Computed values

| compound | symmetry | system | theory | remark | result |
|---|---|---|---|---|---|
| AlCuNi | P3m1 | - | WC | - | DOS within ~0.4 eV of EF 0.600 states/eV per atom |
| LaMnSi | P4/nmm | In substituting for Si, 25% In | PBE | - | DOS within ~0.4 eV of EF 0.998 states/eV per atom; spin polarisation near the Fermi level -28.69 %; total spin moment ms of the cell 7.629 μB; maximum atom-resolved spin moment 2.081 μB |
| In2TeS2 | Imm2 | - | LDA | - | DOS within ~0.4 eV of EF 0.134 states/eV per atom; ΔE_mix vs. Imm2 In2Te3 and Imm2 In2S3 10.89 meV atom⁻¹ |
| IrLaSi3 | I4mm | Ge incorporated on the Si sublattice (GeSi) (5-fold site), 1 in 15 | r²SCAN | - | DOS within ~0.4 eV of EF 0.287 states/eV per atom |
| In3Ni2 | P-3m1 | Cd incorporated on the In sublattice (CdIn) (6-fold site), 1 in 18 | PBE | - | DOS within ~0.4 eV of EF 0.381 states/eV per atom |
| Ti2Hf3N5 | R-3m | Sn incorporated on the Ti sublattice (SnTi), 25% Sn | PBEsol | - | DOS within ~0.4 eV of EF 0.289 states/eV per atom |
| GaIn2As2Sb | P3m1 | neutral As on the Ga site (AsGa), 24-atom cell | LAK | doubtful | DOS within ~0.4 eV of EF 0.069 states/eV per atom |
| Ni6PtFe | Fm-3m | neutral Ni on the Pt site (NiPt), 32-atom cell | PBEsol | - | DOS within ~0.4 eV of EF 1.170 states/eV per atom; spin polarisation near the Fermi level -59.86 %; total spin moment ms of the cell 28.81 μB; maximum atom-resolved spin moment 2.982 μB |